{"compound": "o-ZrO2 (Pca2_1) anion-doped with Se on 3.12% of the anion sublattice", "system": "stress-free Zr32O62Se2 cell, monodomain, 1 = long axis, 3 = polarization direction with fluorite as the nonpolar reference", "method": "DFT-HSE06", "remark": "not checked against measurements", "elastic tensor component C11 [GPa]": 332, "elastic tensor component C22 [GPa]": 342, "elastic tensor component C33 [GPa]": 343, "elastic tensor component C23 [GPa]": 120, "elastic tensor component C13 [GPa]": 94, "elastic tensor component C12 [GPa]": 143}
{"compound": "HfO2 (polar orthorhombic, No. 29) doped with Sc and V on 6.25% and 6.25% of the cation sites respectively", "system": "zero stress, single Hf28Sc2V2O64 SQS, single domain, axis 1 ∥ long axis, axis 3 ∥ P (fluorite reference)", "method": "DFT (LDA)", "remark": "not checked against measurements", "elastic tensor component C11 [GPa]": 368, "elastic tensor component C22 [GPa]": 394, "elastic tensor component C33 [GPa]": 382, "elastic tensor component C23 [GPa]": 128, "elastic tensor component C13 [GPa]": 107, "elastic tensor component C12 [GPa]": 142}